compound	case	functional	remark	result
gas-phase dissociation TiF4(NHMe2) → TiF4 + HNMe2	-	r2SCAN-D4//ωB97X-D3(BJ)	not checked against measurements	bond dissociation energy D_0 0.97 eV
low-density a-InGaZnO4 model with ρ = 5.24 g·cm⁻³	In atom (neighbours O at 2.09, 2.10, 2.15, 2.28, 2.34 and 2.40 Å; nearest metal Zn at 3.17 Å; 2.78 Å from the defect) at interstitial H (charge +1; as a hydroxyl; nearest metals Zn at 2.5 Å, Zn at 2.5 Å, In at 2.8 Å, In at 2.8 Å and Ga at 2.9 Å)	HSE06 on r2SCAN geometries	such values missed their lab check, which had only other elements; a learned potential made the glass; includes a lasting rearrangement of the glass	indium-115 quadrupolar coupling C_Q -254 MHz; electric field gradient asymmetry parameter 0.87
isolated Ar⁰–Se⁰ atom pair	lowest electronic state found	scalar-relativistic r2SCAN	-	HOMO energy at 1.8 Å -5.30 eV; HOMO energy at 2 Å -5.48 eV; HOMO energy at 2.2 Å -5.64 eV; HOMO energy at 2.4 Å -5.60 eV; HOMO energy at 2.6 Å -5.70 eV; HOMO energy at 2.8 Å -5.79 eV
Lu-doped wurtzite AlN with Lu on 8.33% of cation sites	(0001) film at +1% biaxial strain, one quasi-random Al44Lu4N48 cell	r2SCAN+rVV10	this method missed its lab check	squared thickness-mode coupling factor k_t² 11.8 %